Computed values

Crystal & Case & Functional & Remark & Relative energy (polar Pca2_1 phase = 0) [meV per formula unit] \\
\hline
Tb-doped m-Hf$_{0.5}$Zr$_{0.5}$O$_2$ (P21/c), 18.8 cat% Tb, with 4.69% compensating O vacancies & no applied stress, one SQS realization with cell contents Hf$_{13}$Zr$_{13}$Tb$_6$O$_{61}$ & HSE06 on r²SCAN+rVV10 geometries & not checked against measurements; the polar phase is strongly distorted; a more distorted form of the stress-free polar phase is lower & -33.0 \\
tetragonal (P42/nmc) HfO$_2$ co-doped with 3.12 at.% Si and 3.12 at.% Ti (cation basis) & no applied stress, one SQS realization with cell contents Hf$_{30}$SiTiO$_{64}$ & DFT (LDA) & the same calculation in r2SCAN+rVV10 missed its lab check; the tetragonal cell is distorted, and is tetragonal only on average & 15.3 \\
tetragonal (P42/nmc) HfO$_2$ co-doped with 6.25 at.% Mg and 6.25 at.% Mo (cation basis) & no applied stress, one SQS realization with cell contents Hf$_{28}$Mg$_2$Mo$_2$O$_{64}$ & DFT-PBEsol & the same calculation in r2SCAN+rVV10 missed its lab check; the tetragonal cell is distorted, and is tetragonal only on average & 24.5 \\
tetragonal (P42/nmc) Hf$_{0.5}$Zr$_{0.5}$O$_2$ co-doped with 3.12 at.% Al and 3.12 at.% P (cation basis) & no applied stress, one SQS realization with cell contents Hf$_{15}$Zr$_{15}$AlPO$_{64}$ & r²SCAN+rVV10 & this method missed its lab check; the tetragonal cell is distorted, and is tetragonal only on average & -30.1 \\
antipolar orthorhombic (Pbca) HfO2 with Y on 6.25% of the cation sites and Mo on 3.12% of the cation sites & stress-free, one quasi-random Hf29Y2MoO64 cell & r²SCAN+rVV10 & not checked against measurements & -18.9 \\
monoclinic (P21/c) Hf0.5Zr0.5O2 with Y on 12.5% of the cation sites and W on 6.25% of the cation sites & stress-free, one quasi-random Hf13Zr13Y4W2O64 cell & DFT-PBEsol & not checked against measurements & -47.9 \\
Pbcn-phase HfO$_2$ supercell with substitutional doping of 3.12 Al per 100 cations and 1.56 H per 100 anions & no applied stress, one SQS realization with cell contents Hf$_{31}$AlO$_{63}$H & DFT-r2SCAN & not checked against measurements & 17.5 \\
antipolar orthorhombic (Pbca) ZrO2 with Al on 12.5% of the cation sites and compensating vacancies on 3.12% of the O sites, with the dopants clustered on neighbouring sites & Zr$_{28}$Al$_4$O$_{62}$ supercell, cell shape and volume relaxed to zero stress & DFT-r2SCAN & not checked against measurements & 1.7 \\